Computed values

all-amorphous HfO2-on-InGaZn4O7 stack, Ga atom (bonded to 6 O at 1.89 to 2.29 Å; 3.3 Å from the defect's centre; 0.2 Å into the amorphous InGaZn4O7 from the interface) at an O vacancy with added NH (charge +6; 1.6 Å into the amorphous InGaZn4O7 from the interface) in a stack / r2SCAN ΔSCF on HSE06 geometries (remark: atoms' shifts narrowly missed their lab check; one small model of the interface; includes a wider rearrangement of the stack; an unsure alignment; atoms move off their sites; the passivant doesn't stay bonded at the defect) / core-level Ga 2p binding-energy shift (relative to the mean line inside the amorphous InGaZn4O7 without the defect): 0.25 eV
non-crystalline Ga-Zn oxide of metal composition Ga:Zn = 5:1, Ga atom (with a share of the trapped electrons; neighbours O at 1.92, 1.95, 2.00 and 2.01 Å; nearest metal Ga at 2.53 Å; 1.65 Å from the defect) at an O vacancy (charge 0; the missing O was bonded to 3 Ga; nearest metals Ga at 1.5 Å, Ga at 1.6 Å, Ga at 2.3 Å, Ga at 3.4 Å and Ga at 3.4 Å) / r2SCAN ΔSCF (remark: not checked against measurements; a learned potential made the glass) / core-level Ga 2p binding-energy shift (relative to its element's mean in the defect-free film): -0.56 eV
amorphous In-Ga oxide (In:Ga = 1:5), Ga atom (with a share of the trapped electrons; neighbours O at 1.89, 1.91 and 1.94 Å; nearest metal Ga at 2.47 Å; 2.8 Å from the defect) at interstitial H (charge -1; as a hydroxyl; nearest metals Ga at 2.6 Å, In at 2.7 Å, Ga at 2.8 Å, Ga at 3.1 Å and Ga at 3.2 Å) / HSE06 ΔSCF on r2SCAN geometries (remark: not checked against measurements; a learned potential made the glass; metals trap two of the electrons, and in HSE06 such forms are almost never as stable as charge +1; includes a lasting rearrangement of the glass; without the cell's charged background, about 0.2 eV higher per unit of positive charge) / core-level Ga 2p binding-energy shift (relative to its element's mean in the defect-free film): -0.32 eV
4H-SiC, C_Si–Ga_Si pair, 4H polytype, charge -1, on the Si site with 4 C at 1.89 to 1.90 Å and the Si site with 4 C at 1.88 to 1.89 Å, atom: Ga with 4 C at 1.98 to 2.03 Å, part of the defect / PBEsol ΔSCF on r2SCAN geometries (remark: such values missed their lab check, which had only other elements) / core-level Ga 2p binding-energy shift (relative to Ga on Si's site at charge -1): -0.03 eV
GaN/SiO2 heterostructure formed on the polar surfaces of GaN, Ga atom (bonded to 2 O at 1.83 to 2.06 Å and 2 N at 1.90 Å; 2.0 Å from the defect's centre; 0.8 Å into the GaN from the interface at the Ga face (0001) of GaN) at an N vacancy (charge +3; 1.3 Å into the GaN from the interface at the Ga face (0001) of GaN) in a stack / r2SCAN ΔSCF on HSE06 geometries (remark: atoms' shifts narrowly missed their lab check; one small model of the interface; includes a wider rearrangement of the stack; atoms move off their sites; not converged with the cell's size) / core-level Ga 2p binding-energy shift (relative to the mean line inside the GaN without the defect): 1.89 eV
amorphous Ga2O3 (a-Ga2O3), Ga atom (with a share of the trapped electrons; neighbours O at 1.86, 1.88 and 2.12 Å; nearest metal Ga at 2.37 Å; 1.75 Å from the defect) at an O vacancy with one H 3.0 Å away (charge -1; as H on metal; the missing O was bonded to 3 Ga; the metals nearest to the vacant site are Ga at 1.0 Å, Ga at 1.8 Å, Ga at 2.5 Å, Ga at 3.0 Å and Ga at 3.2 Å) / HSE06 ΔSCF on r2SCAN geometries (remark: not checked against measurements; a learned potential made the glass; metals trap two of the electrons; includes a lasting rearrangement of the glass; without the cell's charged background, about 0.2 eV higher per unit of positive charge) / core-level Ga 2p binding-energy shift (relative to its element's mean in the defect-free film): -0.37 eV
amorphous SiO2 on amorphous InGaZnO4, Ga atom (bonded to 5 O at 1.87 to 2.07 Å; bonded to the added O; 2.9 Å into the amorphous InGaZnO4 from the interface) at interstitial O (charge -2; 4.4 Å into the amorphous InGaZnO4 from the interface) in a stack / HSE06 ΔSCF (remark: atoms' shifts narrowly missed their lab check; one small model of the interface; atoms move off their sites) / core-level Ga 2p binding-energy shift (relative to the same atom without the defect): -0.94 eV
cubic gallium arsenide, technetium atom occupying a gallium lattice site, charge 0, atom: Ga with 4 As at 2.45 to 2.47 Å, 4.0 Å from the defect / r2SCAN ΔSCF (remark: such values missed their lab check, which had only other elements; one k-point can split like atoms by about 0.3 eV) / core-level Ga 2p binding-energy shift (relative to the perfect crystal): -0.11 eV / initial-state part of the Ga 2p shift (relative to the perfect crystal): -0.05 eV / final-state (screening) part of the Ga 2p shift (relative to the perfect crystal): -0.06 eV